First-principles data

According to DD-PBE0 on HSE06 geometries, a pair made of Ga at the Si position and Ga at the Si position (GaSi–GaSi) in zinc-blende Si0.5Ge0.5 (ordered alloy, q = -1, S = 1/2, near-C2v) (remark: the cell is far too small for this state) has a total net spin on gallium atoms of 0.09 electrons, a total net spin on germanium atoms of 0.54 electrons and a total net spin on silicon atoms of 0.38 electrons.

At the harmonic transition-state theory on optB88-vdW//rev-vdW-DF2 level, the decomposition of surface-bound Al(CH2CHCH2)(CH3) to surface-bound Al(CH2CHCH2) and CH3 on aluminum-terminated Ni2Al3(10-11) (remark: the same calculation in rev-vdW-DF2 missed its lab check on barriers; the barrier may be too low, as DFT didn't follow the whole path) shows a lg(k_fwd/s⁻¹) at 200 °C of 5.7, a lg(k_fwd/s⁻¹) at 300 °C of 6.8, a lg(k_fwd/s⁻¹) at 400 °C of 7.6 and a 300 °C reverse rate constant per site at unit coverages, log10(k/s⁻¹) of 4.5.

According to ωB97M-V/C-PCM//B3LYP-D4, Si-Si scission by HF(aq) (Si model cluster: SiF3-SiH2OH) (1 M etchant, 3 more waters treated explicitly, associative channel) (remark: this method missed its lab check; the change with temperature is unreliable) has a log10 of the Eyring rate constant per bond (s⁻¹) at 80 °C and 1 M etchant of -2.3.

According to r²SCAN, N on O's site next to a vacancy of O in cubic Sc2O3 (Ia-3) (charge +1, C1 symmetry, atom: the defect's N, with 4 Sc as neighbours) has an Einstein wavenumber ν̃_E in the stiffest direction with the remaining atoms held fixed of 681 cm⁻¹, a ν̃_E (intermediate-stiffness axis, all other atoms fixed) of 479 cm⁻¹ and an Einstein wavenumber along the softest principal axis (all other atoms fixed) of 359 cm⁻¹.

At the RPBE + harmonic transition-state theory on rescaled r²SCAN geometries and vibrations level, interstitial Br (Br(i)) diffusion in IrSi (Pnma) (kick-out configuration with Br in place of Si at the energy minimum, transport along the fastest axis [010], HBr/H2 atmosphere with 1 bar of each gas, hypothetical dilute solution with no compound forming) (remark: not checked against measurements; the lowest interstitial has a host atom off its site, which may take a high barrier to reach; the small cell strains the interstitial, raising its energy; the small cell strains the saddle, raising its energy) shows a base-10 logarithm of the permeability in atoms per meter per second at 100 °C of -86.0, a base-10 logarithm of the permeability in atoms per meter per second at 400 °C of -40.2 and a base-10 logarithm of the permeability in atoms per meter per second at 800 °C of -18.8.

At the HISS level, interstitial Ge near the interface of HfO2/SiO2 on Si0.75Ge0.25(001) strained to Si (1.4 Å into the amorphous SiO2 from interface 4, the lower (001) face of Si0.75Ge0.25 against SiO2, bonded to 3 O at charge +2, bonded to 1 H + 1 O + 2 Si at charge 0) (remark: one site in one model; a metastable level in HSE06; its depth differs with its charge; the same calculation in HSE06 missed its lab check) shows an E_t − E_v (+2/+1), Si0.75Ge0.25 of 0.32 eV.

According to GGA-PBEsol, diffusion of the pair of substitutional Zn and a vacancy on Si sites along the coincidence interface of tetragonal MoSi2(110) with Ti-terminated TiN(111) (4:9 heterointerface supercell, azimuthal angle 0.1°, misfit strain of 0.9% and 0.6% accommodated in TiN) (remark: the same calculation in r2SCAN missed its lab check; an idealized interface; may be too low, as the bulk's cell is small) has a migration barrier in the easiest direction minus the bulk's, plus the segregation energy of -0.26 eV.

At the ωB97M-V//ωB97X-D3(BJ) level, the gas-phase conversion of B(CH3)3 to B(CH3)2(SCH3) via protonolysis by CH3SH with release of CH4 (remark: this method missed its lab check on activation energies) shows a H(TS) − H(separated reactants) at 298 K on the singlet (S = 0) surface of 89.4 kJ/mol.

At the rev-vdW-DF2 level, an ordered monolayer of the phosphonic acid C6H6F9O3P (R-PO(OH)2 → RPO3H* + ½ H2, R = 1H,1H,2H,2H-perfluorohexyl) on adsorbate-free Ir(111) surface (2.24 molecules/nm², 1 per cell) (remark: this kind of calculation missed its lab check; such changes were mostly too negative) shows a work function change upon coating of -0.90 eV.

At the HSE06 on r²SCAN geometries level, an O atom (bonded to 2 In and 2 Ga; 3.88 Å from the defect) at an O vacancy (charge 0; the missing O was bonded to 3 In; nearest metals In at 1.6 Å, In at 1.9 Å, In at 2.3 Å, In at 3.3 Å and In at 3.5 Å) in a-In-Ga-O (cation ratio In:Ga = 2:1) (remark: such values missed their lab check; a learned potential made the glass) shows a ¹⁷O quadrupolar coupling constant C_Q of -1.21 MHz.

According to DFT-LDA, Sr-Sn co-doped wurtzite GaN with 8.33% Sr and 8.33% Sn on the cation sites (fully relaxed, single Ga40Sr4Sn4N48 SQS, single domain) (remark: not checked against measurements) has a C11 of 296 GPa, a C12 of 126 GPa, a C13 of 103 GPa, a C33 of 318 GPa and a C44 of 77 GPa.

At the DD-PBE0 on HSE06 geometries level, a pair made of Ti at the Mg position and Na at the Mg position (TiMg–NaMg) in MgO (charge 0, spin 1/2, about Cs symmetry, nucleus: O with 5 Mg at 2.11 to 2.13 Å and 1 Ti at 2.12 Å, 2.12 Å from the atom with the most spin) shows an a_iso(¹⁷O) of 0.77 MHz, a ¹⁷O anisotropic hfi parameter (A∥ − a)/2 of -3.20 MHz, a quadrupolar coupling constant χ of oxygen-17 of -0.70 MHz and an integrated spin magnetization in the atom's Voronoi volume of 0.022 electrons.